Hf2Ni (space group I4/mcm) by r²SCAN → electronic density of states near the Fermi level (within about 0.2 eV) 0.783 states/eV per atom, Tm 1419 K
RuPdNi2Ge4 (space group Pm) by r²SCAN → unit-cell edge length a 5.651 Å, cell length b 3.263 Å, c-axis length 6.258 Å, volumetric mass density 8.858 g/cm³, mean nearest-neighbour distance 2.405 Å, conventional unit cell angle β 90.19 °